Calculated properties

| compound | case | functional | remark | result |
|---|---|---|---|---|
| a-SiO$_2$ with an OH site density of 4.1 sites/nm² | reaction O-H* + ZnEt2 → O-ZnEt* + C2H6 (ZnEt2 = diethylzinc) at a full inhibitor layer of (dimethylamino)trimethylsilane (bound by SiMe3(NMe2) + H* → SiC3H9* + C2H7N; 2.8 per nm²), less one molecule per cell,, supercell area of 1.45 nm² | rev-vdW-DF2//r²SCAN+rVV10 | not checked against measurements; one patch of a glass that a learned potential made; the slab has a lower form | TS energy relative to separated reactants 0.33 eV; activation energy from the adsorbed state 0.96 eV; ΔE$_{rxn}$ (separated reactants → adsorbed products) -1.45 eV; energy of the separated products relative to the separated reactants -1.19 eV |
| originally adsorbate-free amorphous InGaZnO$_4$ following an uptake of 12.0 HCl per nm² | reaction HCl(g) → HCl(surface, split or whole), cell area 1.16 nm² | RPBE//r²SCAN+rVV10 | not checked against measurements; a rebuilt layer, which a real surface needn't reach; one patch of a glass that a learned potential made | average ΔE of reaction over the coverage range from zero to the present coverage -0.96 eV; average ΔE of reaction over the coverage range from 7.7 per nm² to the present coverage -0.67 eV |
| H-terminated Si(001)-(2×1) stepped surface whose SB step edges are not rebonded | reaction SiCl4(g) + H* → SiCl3* + HCl(g) (exchange with a surface group; the two bonds swap partners) at a surface Si atom at a step's edge, surface supercell of 4.73 nm² | transition-state theory on HSE06-D3(BJ)//r²SCAN+rVV10 | not checked against measurements | base-10 logarithm of the rate constant (s⁻¹) at 800 °C, with the adsorbed state as the initial state 1.3; base-10 logarithm of the rate constant (s⁻¹) at 1000 °C, with the adsorbed state as the initial state 3.1 |
| dissociation of adsorbed CH$_3$CHCH into adsorbed CH$_3$CCH and H on Mo(111) | - | optB88-vdW//rev-vdW-DF2 | not checked against measurements | Δ$_r$E for separately adsorbed species -0.50 eV |
| dissociation of adsorbed CH$_3$CH(CH$_3$)OH into adsorbed CH$_3$CH(CH$_3$)O and H on Ru(0001) | - | harmonic transition-state theory on rev-vdW-DF2 | this method missed its lab check on barriers | log10 of the forward rate constant in s⁻¹ at 200 °C 7.7; log10 of the forward rate constant in s⁻¹ at 300 °C 8.6; log10 of the forward rate constant in s⁻¹ at 400 °C 9.2; log10 of the reverse rate constant in s⁻¹ at 300 °C, per site at unit coverages 1.4; log10 of the reactive uptake coefficient per gas-surface collision at T = 300 °C -0.5 |
| W(001)/o-Hf$_{0.5}$Zr$_{0.5}$O$_2$/W(001) heterostructure with excess O at an areal density of 6.0 nm⁻² | O atom (bonded to 2 W at 2.03 to 2.17 Å and 2 Zr at 2.13 to 2.20 Å; 2.4 Å from the defect's centre; 1.5 Å outside the electrode's outer plane that the polarization points towards) at interstitial H (0.4 Å outside the electrode's outer plane that the polarization points towards) in a stack | LAK ΔSCF on r²SCAN geometries | atoms' shifts narrowly missed their lab check; one small model of the interface; the stack has a lower, rebuilt form | O 1s chemical shift relative to the same atom in the absence of the defect -0.17 eV |
| corundum (Al$_2$O$_3$) | oxygen-hydrogen pair ($\mathrm{O_{i}}$–$\mathrm{H_{i}}$), charge +1, C1 symmetry, local vibrational mode: the 2nd highest of 4, a bend or wag of H across its bond to O | DFT-r2SCAN | - | change in harmonic wavenumber upon deuteration at the defect's H site -446.0 cm-1; harmonic H/D frequency ratio with the defect's H replaced by D 1.395 |
| clean C54-TiSi$_2$(001) | reaction [C5H4N]* + HfCl4 → Cl* + [C5H4N]HfCl3* at a full inhibitor layer of pyridine (bound by pyridine → C5H4N* + H*; 3.8 per nm²), less one molecule per cell,, supercell area of 1.57 nm² | r²SCAN+rVV10 | not checked against measurements; the slab has a lower form | ΔE$_{rxn}$ (separated reactants → adsorbed products) -0.07 eV |
| Zr-doped InGaZnO$_4$ (R3m, 25% of Ga sites substituted, 3.1×10²¹ cm⁻³) | gallium and zinc occupying different crystal layers, neutral dopant superlattice, r2SCAN cell parameters of the undoped host, SOC excluded | TASK on r²SCAN geometries | not checked against measurements | energy shift of the top of the valence band on doping, with the cores of the host atoms lined up -0.163 eV; Bloch spectral weight of the VB edge 94 %; atom-projected weight of Zr at the valence band edge E$_V$ 0.6 %; conduction-band shift ΔE$_c$ relative to the undoped crystal, aligned at the host cores -0.024 eV; unfolded spectral weight of the conduction band minimum 91 %; Zr contribution to the conduction band minimum 1.6 % |
| gaseous ZnMe(OEt) | name: ethoxo(methyl)zinc | binary-encounter-Bethe (BEB) theory on Hartree-Fock orbitals with an ωB97M-V threshold | not checked against measurements | Maxwellian electron-impact ionization rate coefficient at T$_e$ = 2 eV 3.6e-16 m³/s; Maxwellian electron-impact ionization rate coefficient at T$_e$ = 3 eV 2.7e-15 m³/s; Maxwellian electron-impact ionization rate coefficient at T$_e$ = 5 eV 1.7e-14 m³/s; Maxwellian electron-impact ionization rate coefficient at T$_e$ = 10 eV 8.6e-14 m³/s |
| polar o-Hf$_{0.5}$Zr$_{0.5}$O$_2$ with 6.25% of the cations replaced by Ge | uniform switching with polar-spacer interchange, (111) film, ε$_{biax}$ = 0%, one quasirandom Hf$_{15}$Zr$_{15}$Ge$_2$O$_{64}$ cell | r²SCAN+rVV10 | not checked against measurements | E$_{reversed}$ − E$_{initial}$ (dopants fixed in place) 0.1 meV per formula unit; spontaneous polarization P$_s$ (half the switched charge along c) 44.5 μC/cm2; out-of-plane spontaneous polarization 26.0 μC/cm2 |
| a-HfO$_2$ with an OH site density of 6.7 sites/nm² | reaction [C5H7O2]* + HfCp(NMe2)3 → NMe2* + [C5H7O2]Hf(C5H5)(NMe2)2* (HfCp(NMe2)3 = (cyclopentadienyl)tris(dimethylamido)hafnium) at a full inhibitor layer of acetylacetone (enol) (bound by Hacac + OH* → C5H7O2* + H2O; 3.3 per nm²), less one molecule per cell,, supercell area of 1.19 nm² | HSE06-D3(BJ)//r²SCAN+rVV10 | not checked against measurements; one patch of a glass that a learned potential made; other bonds change too | ΔE$_{rxn}$ (separated reactants → adsorbed products) -0.11 eV |
| interstitial C at the coincidence interface of tetragonal MoSi2(110) with β-Si3N4(0001) | 1 solute per 0.53 nm², 3:1 surface unit cell match, twist angle 29.9°, Si$_3$N$_4$ strain 3.1% and 2.8% | DFT-r2SCAN | this method missed its lab check; an idealized interface, with no sites tried inside the Si3N4; the fracture surfaces are metastable; includes a transfer of charge that parted faces wouldn't have | solute-induced change in the work of separation per solute atom in the Rice-Wang model, solute on the Si$_3$N$_4$ side after fracture (negative = embrittling) 1.40 eV; ΔW$_{sep}$/A, solute on the Si$_3$N$_4$ fracture surface 0.42 J m-2 |
| methylated silica glass (SiCOH) with three Si atoms for every two methyl groups (simulation cell Si$_{27}$C$_{18}$O$_{45}$H$_{54}$) | one Ar atom, at the bottleneck of one simulation cell, centered 1.8 Å from the nearest atom of the unperturbed glass, shortest guest–host contact Ar···H 2.74 Å | rev-vdW-DF2 on r²SCAN+rVV10 geometries | not checked against measurements; the glass is a bond-switching model | overall permeation barrier along the optimal minimum-energy path (MEP) through the glass, referenced to the isolated gas species 0.08 eV; activation energy for diffusion, from the most stable site to the top of the easiest path through the glass 0.29 eV |
| the reaction Ir(C2H5)(CO)3* → Ir(C2H4)(CO)3* + H* on Al/Ir-terminated IrAl(110) | - | optB88-vdW//rev-vdW-DF2 | the same calculation in rev-vdW-DF2 missed its lab check | activation energy from the adsorbed reactant 0.97 eV |
| wurtzite GaN | magnesium-fluorine pair ($\mathrm{Mg_{Ga}}$–$\mathrm{F_{N}}$), charge state +1 | DFT-r2SCAN | - | N Bader charge (mean of 3 atoms, 2.5 Å from defect centre) -1.73 e; Ga Bader charge (mean of 2 atoms, 2.7 Å from defect centre) 1.61 e; atoms-in-molecules (AIM) charge of one gallium atom 2.8 Å from the defect's center 1.61 e; N Bader charge (mean of 3 atoms, 3.3 Å from defect centre) -1.60 e; Ga Bader charge (mean of 2 atoms, 3.8 Å from defect centre) 1.62 e; N Bader charge (mean of 2 atoms, 3.8 Å from defect centre) -1.61 e |
| gallium zinc oxide (amorphous, 5 Ga per 1 Zn) | Ga atom (with a share of the trapped electrons; neighbours O at 1.90, 1.95 and 2.02 Å; nearest metal Ga at 2.48 Å; 2.84 Å from the defect) at interstitial H (charge -1; as a hydroxyl; nearest metals Ga at 2.5 Å, Ga at 2.6 Å, Ga at 2.6 Å, Ga at 2.7 Å and Ga at 2.8 Å) | DFT-r2SCAN | a learned potential made the glass; metals trap two of the electrons, and in HSE06 such forms are almost never as stable as charge +1 | increase in s-electron count within the atomic sphere relative to the same atom without the defect 0.15 |
| bare TiN(100) | bis(ethylcyclopentadienyl)ruthenium adsorbed on a full inhibitor layer of trimethoxy(phenyl)silane (bound by SiPh(OMe)3 → SiC8H11O2* + CH3O*; 1.1 per nm²), 1.78 nm² cell | rev-vdW-DF2//r²SCAN+rVV10 | not checked against measurements | molecular adsorption energy (negative if bound) -0.82 eV |
| body-centred cubic W(110) / F / body-centred cubic W(110) stack with F at 12.3 × 10¹⁴ cm⁻² | bottom-to-top order, close-packed directions parallel | DFT-r2SCAN | an idealized interface | fluorine net Bader charge per unit area -9.2 e/nm² |
| β-Si3N4(0001) with 6.0 NH2 and 6.0 NH per nm² | reaction Hf-N-H* + AlMe3 → Hf-N-AlMe2* + CH4 (next cycle's ligand exchange; following N-H* + HfCl4 → N-HfCl3* + HCl and then N-HfCl3* + NH3 → N-HfCl2(NH2)* + HCl and then N-HfCl2(NH2)* + NH3 → N-HfCl(NH2)2* + HCl and then N-HfCl(NH2)2* + NH3 → N-Hf(NH2)3* + HCl; the grafted Hf is bonded to one N and two NH2 of the surface), 1.50 nm² cell | r²SCAN+rVV10 | this method missed its lab check on barriers | activation barrier relative to the adsorbed state 1.29 eV; transition state energy with respect to the isolated reactants -0.65 eV; reverse barrier height with respect to the products in their adsorbed state 1.85 eV |